Simulation summary

At the PBEsol level, CaCu5-type Co₅Y (+1.5% [112̄0] uniaxial strain) shows a magnetic moment of 1.18 μB per atom. When unstrained Co5Y (CaCu5 type, P6/mmm) is measured, the saturation moment per atom is 1.37 μB (1.4 K). According to PBEsol, nickel tungstate (NiWO₄) [P2/c, no. 13] (at p = 2 GPa) has a magnetic moment of 0.33 μB per atom. At the HSE06 level, PtPd₃CoNi₅ [Pmm2, no. 25] (remark: doubtful: the cell isn't fully relaxed) shows a magnetic moment of 0.86 μB per atom. At the HSE06 level, Sn₂FeBa₃O₉ [P3̄m1, no. 164] (+1.6% strain along the [112̄0] axis, no transverse cell relaxation) shows a magnetic moment of 0.27 μB per atom. At the HSE06 level, RhRbCs₃O₄ [Cm, no. 8] shows a magnetic moment of 0.33 μB per atom. At the PBEsol level, Fe₂TaB₄ [Immm, no. 71] shows a magnetic moment of 0.26 μB per atom. At the PBEsol+SOC level, MnSrAs [P4/nmm, no. 129] (at p = 4.5 GPa) shows a magnetic moment of 0.65 μB per atom. At the PBEsol level, Ni₁₂PdFe₃ [P4/mmm, no. 123] ([001], [110] shear strain component = +1.5%) shows a magnetic moment of 1.01 μB per atom. According to PBEsol, AlCr [Fd3̄m, no. 227] (-1.5% equibiaxial strain in (110)) has a magnetic moment of 0.00 μB per atom. According to PBEsol+SOC, vanadium(III) oxyfluoride (VOF) [P4₁2₁2, no. 92] has a magnetic moment of 0.67 μB per atom. According to PBEsol, Sr3NiN2O [P4/mmm] (-0.75% biaxial strain in the (001) plane) has a magnetic moment of 0.00 μB per atom. At the rVV10 level, Nb₃TiS₄Se₄ [P3m1, no. 156] (at p = 6 GPa) shows a magnetic moment of 0.06 μB per atom. According to r2SCAN, CoRu₃NbHf₃ [Amm2, no. 38] has a magnetic moment of 0.22 μB per atom. At the HSE06 level, CoRb₂F₄ [I4/mmm, no. 139] (-1% [110] uniaxial strain) shows a magnetic moment of 0.43 μB per atom. According to HSE06, Co₂TiP₂ [I4/mmm, no. 139] has a magnetic moment of 0.33 μB per atom. At the PBEsol level, CoNi4Ru2Al4 [P3m1] (+2.25% shear strain between [11-20] and [1-100]) shows a magnetic moment of 0.11 μB per atom. According to PBEsol, Pt₃Pd₃Cr₂ [Fmmm, no. 69] (alternating spin-up and spin-down (100) planes) has a magnetic moment of 0.00 μB per atom. At the LDA level, FeAu2In [Pmmm] shows a magnetic moment of 0.00 μB per atom. At the r2SCAN level, MnKFrF₅ [Pmmm, no. 47] shows a magnetic moment of 0.00 μB per atom. At the PBEsol level, Ni₃Pt₄Co [I4/mmm, no. 139] (at p = 1.5 GPa) shows a magnetic moment of 0.67 μB per atom. According to LDA, V₂NbSe₄Te₂ [P3m1, no. 156] (FM ordering) has a magnetic moment of 0.16 μB per atom. According to TM, Cu₂SrSbF₈ [P1̄, no. 2] has a magnetic moment of 0.08 μB per atom. At the MS1 level, Pb₂Cu₂Ce [I4/mmm, no. 139] shows a magnetic moment of 0.23 μB per atom. At the LDA (VWN) level, AuUP₂ [I4/mmm, no. 139] (remark: doubtful) shows a magnetic moment of 0.00 μB per atom. At the HSE06 level, GaFeO₄ [I4₁md, no. 109] (-0.8% equibiaxial strain in (001)) shows a magnetic moment of 0.00 μB per atom. At the vdW-DF2 level, AlFe₂Ti [P4/mmm, no. 123] (-2.25% equibiaxial strain in (100)) shows a magnetic moment of 0.09 μB per atom. Experiment gives unstrained AlFe2Ti (phase not stated) a saturation moment per atom of 0.0275 μB (4.2 K). According to WC, VSrS₃ [Cmc2₁, no. 36] has a magnetic moment of 0.12 μB per atom. At the PBEsol level, Mn8CoNi3Al4 [P-43m] (+1.6% uniaxial strain along [110]) (remark: doubtful) shows a magnetic moment of 0.41 μB per atom. According to MS-B86bl, Al₆MnLa [P4/mmm, no. 123] (alternating spin-up and spin-down (100) planes) has a magnetic moment of 0.00 μB per atom. According to r2SCAN, Mn3Ni5 [R-3m] (at 2.5 GPa) (remark: doubtful: it relaxed to a cell whose proportions differ from the given one's by over 8%) has a magnetic moment of 1.82 μB per atom. According to r2SCAN, Cr₂Ti₂CN₃ [Cmm2, no. 35] (+0.5% [001] uniaxial strain) has a magnetic moment of 0.00 μB per atom. At the PBEsol+SOC level, ZnMnSc₂ [Cmmm, no. 65] (FM configuration) shows a magnetic moment of 0.39 μB per atom.